Simulation summary

With r2SCAN+rVV10, we obtain for the reaction O-WCl4* + AlMe3 → O-WMeCl3* + AlMe2Cl (ligand swap with a co-reactant; following O-H* + WCl5 → O-WCl4* + HCl; the grafted W is bonded to one O and one OH of the surface) on OH-terminated α-cristobalite SiO2(101), 4.9 single SiOH/nm² (1.63 nm² simulation cell) a bond distance of the new W-C bond in the product state of 2.08 Å.